Calculated properties

We ran DFT (r2SCAN) on MgZnCl4 (Cmmm) and found that its electron effective mass m* is 0.40 m_0.
When NaLiS2 (P63/mmc) (+0.8% uniaxial strain along [1-100]) is calculated with DFT (PBE), the electron effective mass m* is 0.39 m_0.
We ran rev-vdW-DF2 on rhombohedral antimony triiodide (SbI3) (R-3) (keeping the AsI3 lattice) and found that its electron effective mass m* is 0.38 m_0.
When ZrPtS4 (P3m1) is calculated with GLLB-SC, the electron effective mass m* is 0.64 m_0.
We ran DFT (PBEsol) on orthorhombic barium nitridoborate (Ba3B2N4) (P212121) (remark: doubtful) and found that its electron effective mass m* is 2.16 m_0.
When monoclinic HfSn3S8 (C2/m) (+1.5% (100) biaxial strain) is calculated with PBE+D3(BJ), the electron effective mass m* is 0.48 m_0.
When Fe2GeS2Se (Pc) (-1.6% uniaxial strain along [001]) is calculated with AM05, the electron effective mass m* is 1.16 m_0.
We ran WC on tetragonal K2TaNbO6 (P4mm) (+1.5% [100] uniaxial strain) (remark: doubtful) and found that its electron effective mass m* is 0.41 m_0.
When orthorhombic magnesium silicon arsenide (MgSiAs2) (Pna21) is calculated with DFT (PBEsol), the electron effective mass m* is 0.37 m_0.
When triclinic In2AlGaS6 (P1) is calculated with mBJ, the electron effective mass m* is 0.36 m_0.
When NaMgBO3 (C2/c) (+1% uniaxial strain along [100], other dimensions held) is calculated with DFT (PBE), the electron effective mass m* is 0.46 m_0.
When Mo2SSe3 (P3m1) is calculated with DFT-LDA (remark: doubtful), the electron effective mass m* is 0.60 m_0.
When tetragonal Mg2Pb3Se5 (I4/mmm) (-1.6% [100] uniaxial strain) is calculated with optB88-vdW, the electron effective mass m* is 0.21 m_0.
We ran DFT-LDA on monoclinic Ge4S2SeTe (Pm) (+2% (001) biaxial strain) and found that its electron effective mass m* is 0.24 m_0.
When InGa2AlSe4 (P3m1) is calculated with PBE+D4 (remark: doubtful), the electron effective mass m* is 0.12 m_0.
When GeSiO4 (P63) is calculated with WC, the electron effective mass m* is 0.56 m_0.
When WO3 (P4/nmm) (-1% biaxial strain in the (100) plane) is calculated with PBE+SOC, the electron effective mass m* is 0.24 m_0. In the lab, unstrained WO3 (P21/c) shows an electron mass of 0.9 m_e (298 K, approximate value).
When Ga5P3As2 (R3m) (-1.5% uniaxial strain along [1-100]) is calculated with vdW-DF2, the electron effective mass m* is 0.06 m_0.
We ran DFT (PBEsol) on orthorhombic YScInN3 (Imm2) (+5.4% shear, axes [001] and [100]) and found that its electron effective mass m* is 0.39 m_0.
We ran DFT (PBE) on tetragonal Pb2ZrHfO6 (I4mm) and found that its electron effective mass m* is 0.31 m_0.
When La2ScAlN4 (R3m) is calculated with WC (remark: doubtful: the gap is so narrow that the bands may be inverted), the electron effective mass m* is 0.34 m_0.
When monoclinic SnSiO4 (P21) (at a pressure of 4.5 GPa) is calculated with DFT (PBE), the electron effective mass m* is 0.48 m_0.
When CuZnSn4O10 (Amm2) is calculated with revTPSS, the electron effective mass m* is 0.23 m_0.
We ran DFT (PBEsol) on monoclinic LiLaO2 (C2/m) and found that its electron effective mass m* is 0.56 m_0.